Simulation summary

[r²SCAN] anatase TiO2 [I41/amd], interstitial H, charge +1: average net Bader charge of 2 oxygen atoms at a distance of 2.9 Å from the defect centre = -1.17 e, atoms-in-molecules (AIM) charge of one oxygen atom 3.0 Å from the defect's center = -1.17 e, average net Bader charge of 2 titanium atoms at a distance of 3.2 Å from the defect centre = 2.33 e, average net Bader charge of 2 oxygen atoms at a distance of 3.2 Å from the defect centre = -1.16 e, atoms-in-molecules (AIM) charge of one oxygen atom 3.7 Å from the defect's center = -1.16 e, average net Bader charge of 2 oxygen atoms at a distance of 4.0 Å from the defect centre = -1.15 e
[r²SCAN on r²SCAN+rVV10 geometries] (100)-oriented Si0.5Ge0.5 in the 2×1 dimer reconstruction with one chemisorbed H at every dimer atom, O atom (in C7H7O; bonded to C, and to Si of the surface) of reacted benzaldehyde (turned into C7H7O (with H from the slab, on Si)), adsorbate coverage of 0.82 per nm² (remark: one random arrangement of the alloy; other products may be lower): net Bader charge of the oxygen atom in the ground state = -1.40 e, Q_Bader of O (final state, incl. core-hole charge) = -0.82 e, core-hole-induced increase in the adsorbate's Bader electron count (overestimates CT) = 0.21
[r²SCAN on r²SCAN+rVV10 geometries] clean GaAs(110), O atom (bonded to C, and to Ga of the surface; accepting an H bond from O) of intact adsorbed acetylacetone (enol), adsorbate coverage of 0.74 per nm² (remark: less sure, as electrons probably drifted into a level that the hole pulls down): Q_Bader of O (final state, incl. core-hole charge) = -0.77 e, core-hole-induced increase in the adsorbate's Bader electron count (overestimates CT) = 0.22
[r²SCAN] zincite (ZnO), vacancy–Li complex (Vac_O–Li_Zn), charge -1, atom: O with 1 Li at 1.90 Å and 3 Zn at 1.93 to 1.94 Å, 1.9 Å from the defect (remark: the vacancy's electrons may be shared out unevenly): net Bader charge on O in the ground state = -1.31 e, shift in the QTAIM atomic charge of O from its value in the defect-free crystal = -0.04 e